Simulation summary

α-cristobalite SiO2(101) with 4.9 single silanols per nm², band of the wag of SiH2 bonded to I and O (mixed with the bend of OH bonded to Si; one mode per cell) at the reacting site after the step O-H* + SiH2I2 → O-SiH2I* + HI, 1.6 nm² cell
functional: r2SCAN+rVV10
remark: not checked against measurements; the product may have lower forms
infrared intensity (per cell, field normal to the surface): 42 km/mol